Ba3MgAg2 (P4/mmm), (110) surface, 8.6 Å film
functional: HSE
work function: 2.4 eV

Mg4La2IrRh (Amm2), (010) surface, 8.3 Å film
functional: GGA-PBEsol
work function: 3.3 eV

Ta5Mo4Pt (P4/mmm), (101) surface, 9.5 Å film
functional: HISS
work function: 3.6 eV

CaLa2As2 (P4/mbm), (100) surface, t_film = 4.0 Å
functional: GGA-PBEsol
work function: 3.1 eV

Ga2PBi (I-42d), (110) surface, t_film = 6.2 Å
functional: SCAN
work function: 4.7 eV

BaIrPtGa2 (P4/nmm), (100) surface, t_film = 10.9 Å
functional: r2SCAN-L
work function: 3.4 eV

CaRuRhC2 (I-4m2), (100) surface, t_film = 11.1 Å
functional: r2SCAN+SOC
work function: 4.7 eV

MgNi2In4 (R-3m), (11-20) surface, t_film = 10.7 Å
functional: r²SCAN
work function: 4.2 eV

Sc6BiSe3 (P21/m), (010) surface, t_film = 7.7 Å
functional: r²SCAN
work function: 3.4 eV

TaW2SnS8, neutral S vacancy (next to 1 Ta and 2 W) in a sheet, 36-atom cell
functional: HSE12s
work function: 6.2 eV

ZrCoGe (Pnma), (010) surface, t_film = 5.8 Å
functional: HSE
work function: 4.3 eV

TiVMoCo (P4mm), (110) surface, t_film = 4.3 Å
functional: HSE
work function: 4.3 eV

RhCu4Al5, thin film exposing the (110) face, approx. thickness: 9 Å, orientation: {310} (parent cubic basis), substitution: Ag for outermost Cu
functional: GGA-PBEsol
work function: 4.2 eV

BaRh2F12 (P-1), 2D sheet, layer number N = 1
functional: LDA
work function: 8.6 eV

Mn5ZnGa2 (I4/mmm), (100) surface, t_film = 3.8 Å
functional: r2SCAN+SOC
remark: doubtful
work function: 4.2 eV

YScPd4Sn2 (R-3m), (11-20) surface, t_film = 4.6 Å
functional: r2SCAN+SOC
work function: 3.5 eV